MACE-MPA-0 (machine-learned potential) predicts that Bi4TeS5 (space group Pmn21) (remark: doubtful: it includes the strain energy of another functional's geometry) has an energy of mixing from Bi2S3 and Bi2Te3 in the Pnma structure of 29.02 meV/atom.